Computed values

compound  space group  case  functional  work function Φ [eV]
(100) NiCu8 surface  No. 139  no spin  DFT-r2SCAN  4.47
(310) A15 triniobium aluminide surface  No. 223  -  r²SCAN+rVV10  4.10
(021) YSc2Mg2 surface  No. 63  -  DFT-r2SCAN  3.23
(201) Hf2ZnAl5 surface  No. 55  -  DFT-r2SCAN  4.51
(10-12) Sc5Ge3 surface  No. 193  -  r²SCAN+rVV10  3.79
(102) FeCo3Al2 surface  No. 123  -  RPBE  4.33
(011) TiV2C2 surface  No. 71  -  DFT-r2SCAN  3.44
(310) Mn2Ga2Ge surface  No. 12  -  DFT-r2SCAN  4.55